DFT results

crystal  symmetry  case  functional  remark  net magnetic moment [μB per atom]  expt.
orthorhombic AgCoIn2Ni2  Amm2, #38  -  GGA-PBEsol  -  0.35  -
triclinic As2Br3Fe2N3  P1, #1  at the lattice parameters of Fe2P2N3Br3  HSE06  -  0.00  -
ZrMnGe  P-62m  spins 120° order  AM05  -  0.00  -
tetragonal Cr2Rh3  I4/mmm, #139  -  GGA-PBEsol  -  0.83  -
tetragonal CoPt6Sn  P4/mmm, #123  (001) biaxial strain, ε = +2%  WC  -  0.44  -
Ba3MnSb2O6  P-3m1  -  GGA-PBEsol  -  0.36  -
tetragonal Co7CuN2  P4/mmm, #123  -  LAK  -  1.22  -
tetragonal Cu3FeTi4  P4/mmm, #123  -  r²SCAN  doubtful  0.27  -
trigonal Eu2FH3  P-3m1, #164  -  PBEsol+U  -  2.33  -
tetragonal O  P4_2/mnm, #136  4.5 GPa  LDA+SOC  -  0.99  -
trigonal Ba3HfMn2O9  P3m1, #156  -  TASK  -  0.00  -
tetragonal AgAl3Pr  I4mm, #107  (100) biaxial strain, ε = -0.75%  r²SCAN  -  0.48  -
TbPdC2  Amm2  on the lattice of TbNiC2  PBEsol+U  -  1.53  -
trigonal Co5Ge  P-3m1, #164  -  HSE06  -  1.66  -
orthorhombic Br4CuNa2  Cmmm, #65  -  BEEF-vdW  -  0.14  -
hexagonal Fe3N  P-6m2, #187  -  LDA  -  0.55  Fe3N (P6322): saturation moment per atom 1.51 μB (average per Fe atom)
cubic FeRu7  Fm-3m, #225  at the lattice parameters of TiRu7  rSCAN  -  0.26  -
hexagonal N5Nb2Ti3  P-6m2, #187  at the lattice parameters of Nb2Mo3N5  r²SCAN  -  0.29  -
tetragonal CoMgSn  P4/nmm, #129  -  GGA-PBEsol  -  0.03  -
monoclinic CrF6GaIn  C2, #5  -  rMS-RPBEl  -  0.44  -
NpO5S  -  free-standing 2D crystal  PBEsol+U  -  0.14  -
SrCo2SiGe  I4mm  on the lattice of SrRh2SiGe  HSE06  doubtful: the cell isn't fully relaxed  0.66  -
monoclinic CoFeMnNi  P2/m, #10  at the lattice parameters of FeCoPtNi  LDA  -  1.51  unstrained CoFeMnNi (fcc, Fm-3m): saturation moment per atom 0.19 μB (as-cast, not at 0 K)
trigonal C5Si2Ti2V  P3m1, #156  (11-20) biaxial strain, ε = -1.5%  HSE06  -  0.08  -
monoclinic Cs3O4RbRh  Cm, #8  +3.6% shear deformation between [010] and [100]  M08-HX  -  0.33  -
MnCo2Al2Ga2  P-4m2  -  GGA-PBEsol  -  0.23  -
cubic Fe13Ge3  Pm-3m, #221  +1.5% strain along [110], no Poisson relaxation  HSEsol  -  2.31  -
triclinic C14H12CoN2O10  P-1, #2  2 GPa  HSE06  -  0.08  -
hexagonal Ni3V  P6_3/mmc, #194  at the lattice parameters of VCu3  LDA  -  0.00  -
cubic Mn4NbZr  F-43m, #216  magnetic configuration: parallel  rev-vdW-DF2  -  0.46  -
Hf2TiCrN4  Imma  Imma order with 62% unlike pairs  HSE06  -  0.23  -
cubic Ba2CoLaO6  Fm-3m, #225  (001) biaxial strain, ε = +2%  vdW-DF2  -  0.20  -